Computed values

a-In–Ga–Zn–O with cation ratio In:Ga:Zn = 4:1:1, O atom (bonded to 3 In and 1 Zn; 3.12 Å from the defect) at an O vacancy (charge +2; the missing O was bonded to 3 In and 2 Zn; nearest metals In at 2.3 Å, Zn at 2.5 Å, In at 2.5 Å, Zn at 2.5 Å and In at 2.6 Å)
functional: r2SCAN meta-GGA
remark: not checked against measurements; a learned potential made the glass; includes a lasting rearrangement of the glass; without the cell's charged background, about 0.2 eV higher per unit of positive charge; with the core hole its sign may differ
O 1s XPS binding energy shift (initial-state approximation) referenced to the mean of all O sites in the defect-free film: 0.37 eV
O 1s BE shift (initial state only, same atom, defective minus pristine): 0.30 eV